First-principles data

monoclinic PdIBr in P2$_{1}$/c, no. 14 by r²SCAN+rVV10 -> mean atomic volume 29.5 Å^3/atom
Ag5Re3O12 in P321 by DFT (r2SCAN) -> enthalpy of formation -1.15 eV per atom